Computed values

TiMoS2Te2 (P-6m2), +0.75% biaxial strain in the (0001) plane | rev-vdW-DF2 | strain perpendicular to the (0001) plane -0.545 %
CuCoAl2 (No. 123) | SevenNet-l3i5 (machine-learned potential) | bulk elastic modulus 168 GPa
LuBiH2O2S2 (Pm) | HLE16 | average electron effective mass 0.92 mₑ
WSTe (No. 39) | rev-vdW-DF2 | calculated band gap 0.0 eV
EuHg (Pm-3m), started as CsCl type | PBEsol | enthalpy of formation -0.6 eV/atom
Cs2Rb2HgSb2 (R-3m), -2% biaxial strain in the (0001) plane | PBEsol+D3 | m_h* (harmonic average over directions) 1.149 mₑ
SrZnBiF (P4/nmm), +1.5% biaxial strain in the (001) plane, other dimensions held | r2SCAN | ⟨d_NN⟩ 2.685 Å | shortest Sr–neighbor distance in the first coordination shell 2.549 Å | d_max from Sr to its first coordination shell 2.549 Å
Ta3TiW2Pt2 (I4mm) | EAM (force field) | elastic constant C44 97.87 GPa | VRH Poisson's ratio 0.344 | longitudinal sound velocity v_l (polycrystalline) 4.197 km/s | polycrystalline transverse sound velocity 2.047 km/s | elastic Debye temperature θ_D 266.4 K